First-principles data

Eu3 Pb1 Te4 (Pmmm, no. 47)
functional: r2SCAN+U, with Eu²⁺ and U = 5 eV
lowest-lying empty 4f level position calculated with r2SCAN + Hubbard U: 9.5 eV
highest filled 4f level in r2SCAN+U: -0.8 eV

CsBiF6 (R-3m)
functional: DFT-PBE
net magnetization: 0.0 μ_B/atom

AcTh2H6 (I4/mmm)
functional: r2SCAN+rVV10
net magnetization: 0.0 μ_B/atom

NaBaPdH3 (P63/mmc)
functional: DD-r2SCANH with spin-orbit coupling
calculated Eg: 2.9 eV

NaRh6Ge4 (P-6m2)
functional: DFT (r2SCAN)
crystal density: 9.21 g cm⁻³
signed distance to the hull of all other phases (positive above): -21 meV per atom
cohesive energy: 5.00 eV/atom
DOS at the Fermi level: 0.52 per eV per atom

Li5AlO4 (Pmmn)
functional: DFT-PBEsol
net magnetization: 0.0 μ_B/atom

Ba2 Nb1 O6 Tl1 (R-3, no. 148)
functional: an optimally tuned hybrid with spin-orbit coupling
calculated Eg: 4.0 eV

NiMnF4 (Cmmm)
functional: DFT-PBE
largest local moment: 4.09 Bohr magnetons
net magnetization: 0.47 T
min(E_non-FM) − EFM: -102 meV per magnetic atom